Calculated properties

Q: What does DFT-HSE06 give for cesium strontium bromide (CsSrBr3) (R-3)?
A: The calculated band gap is 5.71 eV.

Task: estimate the HSEsol result for FrOsF6(11-20) surface (R-3) (12.1 Å thin film).
Answer: largest spin moment on one atom 2.332 μB

Task: estimate the DFT-HSE06 result for zinc at the silicon position in ZrNi2Si2 (I4/mmm) (1/10 substitution).
Answer: substitution energy 1.95 eV

Q: What does DFT-r2SCAN give for arsenic at the nitrogen position (next to 1 Ga, 2 Ge and 1 Zn) in Zn3Ga2Ge3N8 (P-4) (1/16 substitution)?
A: The substitution energy is 2.94 eV.

Q: What does RPA@r2SCAN give for Sb2TeSeBr2 (Pm)?
A: The energy of mixing from SbTeBr and SbSeBr in the P3m1 structure is -1.043 meV/atom.

Q: What does DFT-HSE06 give for gallium at the antimony position in NiAs-type cobalt monoantimonide (P63/mmc) (1/16 substitution)?
A: The density of states within about 0.4 eV of the Fermi level is 0.460 states/eV per atom.

Q: What does DFT-r2SCAN give for NiAgCu5(11-20) surface (R3m) (3.9 Å thin film)?
A: The mean distance to the nearest neighbour is 2.434 Å, the distance between the film's outermost nuclei is 3.032 Å and the shortest distance between two atoms is 2.236 Å.

Q: What does DFT-PBEsol give for chromium at the molybdenum position (site 1 of 3) in Ta2Mo3C2N3 (P3m1) (1/12 substitution)?
A: The density of states within about 0.4 eV of the Fermi level is 0.246 states/eV per atom.